Simulation summary

| crystal | functional | remark | result |
|---|---|---|---|
| amorphous Si72Al28 oxide | r2SCAN+rVV10 | a learned potential made the glass; this method failed its lab check; its conductivities tend to be low | thermal conductivity at 100 K from Allen-Feldman theory 0.452 W/m-K; thermal conductivity at 150 K from Allen-Feldman theory 0.639 W/m-K; thermal conductivity at 200 K from Allen-Feldman theory 0.770 W/m-K; thermal conductivity at 250 K from Allen-Feldman theory 0.866 W/m-K; thermal conductivity at 400 K from Allen-Feldman theory 1.04 W/m-K; thermal conductivity at 500 K from Allen-Feldman theory 1.10 W/m-K |
| an amorphous solid of 70.1% TeO2, 24.9% WO3, 5.0% ZrO2 by moles | r2SCAN+rVV10 | a learned potential made the glass; this method failed its lab check; its conductivities tend to be low | thermal conductivity at 600 K from Allen-Feldman theory 0.623 W/m-K |
| amorphous 79.5ZrO₂-20.5Al₂O₃ (mol%) | r2SCAN+rVV10 | a learned potential made the glass; this method failed its lab check; its conductivities tend to be low | thermal conductivity at 600 K from Allen-Feldman theory 1.31 W/m-K |
| amorphous 52.4Al₂O₃-38.1Y₂O₃-9.5ZrO₂ (mol%) | r2SCAN+rVV10 | a learned potential made the glass; this method failed its lab check; its conductivities tend to be low | thermal conductivity at 600 K from Allen-Feldman theory 1.20 W/m-K |
| a-Ge₅₀S₃₅Te₁₅ | r2SCAN+rVV10 | a learned potential made the glass; this method failed its lab check; its conductivities tend to be low | thermal conductivity at 600 K from Allen-Feldman theory 0.213 W/m-K |
| amorphous 22In₂O₃-43.9ZnO-34.1SnO₂ (mol%) | r2SCAN+rVV10 | a learned potential made the glass; this method failed its lab check; its conductivities tend to be low | thermal conductivity at 100 K from Allen-Feldman theory 0.444 W/m-K; thermal conductivity at 150 K from Allen-Feldman theory 0.579 W/m-K; thermal conductivity at 200 K from Allen-Feldman theory 0.671 W/m-K; thermal conductivity at 250 K from Allen-Feldman theory 0.734 W/m-K; thermal conductivity at 400 K from Allen-Feldman theory 0.830 W/m-K; thermal conductivity at 500 K from Allen-Feldman theory 0.858 W/m-K |
| amorphous 61.3ZrO₂-31.2MgO-7.5La₂O₃ (mol%) | r2SCAN+rVV10 | a learned potential made the glass; this method failed its lab check; its conductivities tend to be low | thermal conductivity at 100 K from Allen-Feldman theory 0.450 W/m-K; thermal conductivity at 150 K from Allen-Feldman theory 0.652 W/m-K; thermal conductivity at 200 K from Allen-Feldman theory 0.795 W/m-K; thermal conductivity at 250 K from Allen-Feldman theory 0.893 W/m-K; thermal conductivity at 400 K from Allen-Feldman theory 1.04 W/m-K; thermal conductivity at 500 K from Allen-Feldman theory 1.08 W/m-K |
| amorphous Zr79Si21 oxide | r2SCAN+rVV10 | a learned potential made the glass; this method failed its lab check; its conductivities tend to be low | thermal conductivity at 100 K from Allen-Feldman theory 0.465 W/m-K; thermal conductivity at 150 K from Allen-Feldman theory 0.655 W/m-K; thermal conductivity at 200 K from Allen-Feldman theory 0.788 W/m-K; thermal conductivity at 250 K from Allen-Feldman theory 0.881 W/m-K; thermal conductivity at 400 K from Allen-Feldman theory 1.03 W/m-K; thermal conductivity at 500 K from Allen-Feldman theory 1.08 W/m-K |
| amorphous Al54Hf46 oxynitride with 31% N | r2SCAN+rVV10 | a learned potential made the glass; this method failed its lab check; its conductivities tend to be low | thermal conductivity at 600 K from Allen-Feldman theory 1.02 W/m-K |
| a-As₅₀Te₄₀Se₁₀ | r2SCAN+rVV10 | a learned potential made the glass; this method failed its lab check; its conductivities tend to be low | thermal conductivity at 100 K from Allen-Feldman theory 0.129 W/m-K; thermal conductivity at 150 K from Allen-Feldman theory 0.135 W/m-K; thermal conductivity at 200 K from Allen-Feldman theory 0.137 W/m-K; thermal conductivity at 250 K from Allen-Feldman theory 0.138 W/m-K; thermal conductivity at 400 K from Allen-Feldman theory 0.139 W/m-K; thermal conductivity at 500 K from Allen-Feldman theory 0.139 W/m-K |
| amorphous Ta50La30Nb11Ti9 oxide | r2SCAN+rVV10 | a learned potential made the glass; this method failed its lab check; its conductivities tend to be low | thermal conductivity at 600 K from Allen-Feldman theory 0.806 W/m-K |
| amorphous Ge26As19Sn5Te50 | r2SCAN+rVV10 | a learned potential made the glass; this method failed its lab check; its conductivities tend to be low | thermal conductivity at 600 K from Allen-Feldman theory 0.138 W/m-K |